Simulation summary

[r²SCAN+rVV10] hexagonal MgB2(10-11) on a rutile RuO2(110) substrate: work of separation = 3.28 J/m², shortest distance across = 1.40 Å, contact potential = -1.93 eV